Computed values

[PBE+D3(BJ)] SnTiS2Se2 (P3m1): formation energy = -0.64 eV per atom
[DFT-LDA] ZnSn3O4 (P4mm): volume = 16.3 Å³ per atom
[MACE-MPA-0 (machine-learned potential)] InGa2AlP4 (Pm): volume = 22.3 Å³ per atom
[DFT-LDA] W2MoSi6 (C222), (010) biaxial strain, ε∥ = -3.6%, ε⊥ = 0: mean distance to the nearest neighbour = 2.461 Å, shortest distance from Si to its first shell of neighbours = 2.454 Å, longest distance from Si to its first shell of neighbours = 2.670 Å
[optB88-vdW] tetragonal rutile tin(IV) oxide, +0.8% uniaxial deformation along [001]: energy relative to the unstrained cell = 0.659 meV/atom, uniaxial stress, positive in tension = 1.995 GPa
[PET-MAD-S 1.6 (machine-learned potential)] NiCu8Sb3 (I-4m2), -0.5% uniaxial deformation along [001]: volume = 14.2 Å³ per atom
[GGA-PBEsol] TaNbVN3 (P3m1), at 2 gigapascals: density of states within about 0.4 eV of the Fermi level = 0.304 states/eV per atom
[PET-MAD-S 1.6 (machine-learned potential)] AlTaO4 (Pbcn), -1% biaxial strain in the (001) plane: energy relative to the unstrained cell = 2.790 meV/atom, mean in-plane stress, positive in tension = -4.504 GPa